Simulation summary

| Formula | Symmetry | Theory | ω$_{LO}$,max [1/cm] |
|---|---|---|---|
| zinc arsenide (ZnAs$_{2}$) | I4$_{1}$22, #98 | r2SCAN | 250 |